Compound	Symmetry	Case	Functional	Shortest Mg–S separation, defect charge 0 [angstrom]	Magnitude of the Mg displacement from its lattice site for defect charge 0 [angstrom]
cubic Zn4SeS3	P-43m	magnesium-on-zinc substitution (Mg_Zn), ordered phase of the alloy	HSE06	2.41	0.02